Calculated properties

alpha-Al2O3 (space group R-3c), point defect Y_Al, in its lowest form at each charge / HSE06 (remark: not checked against measurements) / lowest principal value of the elastic dipole (positive if it expands the crystal) (charge 0): 14.3 eV / middle principal value of the elastic dipole (positive if it expands the crystal) (charge 0): 24.8 eV / highest principal value of the elastic dipole (positive if it expands the crystal) (charge 0): 24.8 eV
ferroelectric orthorhombic HfO2, F_O-F_O, in its lowest form at each charge / r2SCAN (remark: not checked against measurements) / lowest principal value of the elastic dipole (positive if it expands the crystal) (charge 0): -0.9 eV / middle principal value of the elastic dipole (positive if it expands the crystal) (charge 0): 2.7 eV / highest principal value of the elastic dipole (positive if it expands the crystal) (charge 0): 6.9 eV
wurtzite GaN (space group P63mc), interstitial Co, in its lowest form at each charge / r2SCAN (remark: not checked against measurements) / lowest principal value of the elastic dipole (positive if it expands the crystal) (charge +1, Fermi level at the valence band top): 7.7 eV / middle principal value of the elastic dipole (positive if it expands the crystal) (charge +1, Fermi level at the valence band top): 14.8 eV / highest principal value of the elastic dipole (positive if it expands the crystal) (charge +1, Fermi level at the valence band top): 14.8 eV
diamond cubic Si (space group Fd-3m), Ga on Si's site next to In on Si's site, in its lowest form at each charge / DD-r2SCAN / lowest principal value of the elastic dipole (positive if it expands the crystal) (charge 0): 0.2 eV / middle principal value of the elastic dipole (positive if it expands the crystal) (charge 0): 14.0 eV / highest principal value of the elastic dipole (positive if it expands the crystal) (charge 0): 14.0 eV
4H-SiC, point defect As_i, in the lowest form on its migration path / r2SCAN (remark: a rival form or path lies close; the supercell may bias an open shell's anisotropy; not checked against measurements) / lowest principal value of the elastic dipole (positive if it expands the crystal) (charge +1, Fermi level at the valence band top): 33.1 eV / middle principal value of the elastic dipole (positive if it expands the crystal) (charge +1, Fermi level at the valence band top): 33.4 eV / highest principal value of the elastic dipole (positive if it expands the crystal) (charge +1, Fermi level at the valence band top): 53.9 eV
beta-Si3N4, Ge_Si-H_i, in its lowest form at each charge / DD-r2SCAN (remark: not checked against measurements) / lowest principal value of the elastic dipole (positive if it expands the crystal) (charge -1, Fermi level at the valence band top): 2.2 eV / middle principal value of the elastic dipole (positive if it expands the crystal) (charge -1, Fermi level at the valence band top): 6.0 eV / highest principal value of the elastic dipole (positive if it expands the crystal) (charge -1, Fermi level at the valence band top): 19.8 eV
β-Ga2O3 (space group C2/m), point defect V_O, in its lowest form at each charge / HSE06 (remark: not checked against measurements) / lowest principal value of the elastic dipole (positive if it expands the crystal) (charge +2, Fermi level at the valence band top): 3.8 eV / middle principal value of the elastic dipole (positive if it expands the crystal) (charge +2, Fermi level at the valence band top): 5.8 eV / highest principal value of the elastic dipole (positive if it expands the crystal) (charge +2, Fermi level at the valence band top): 9.6 eV
AlN, Si_Al-V_Al, in its lowest form at each charge / DD-r2SCAN (remark: not checked against measurements) / lowest principal value of the elastic dipole (positive if it expands the crystal) (charge 0): -1.1 eV / middle principal value of the elastic dipole (positive if it expands the crystal) (charge 0): 0.4 eV / highest principal value of the elastic dipole (positive if it expands the crystal) (charge 0): 3.1 eV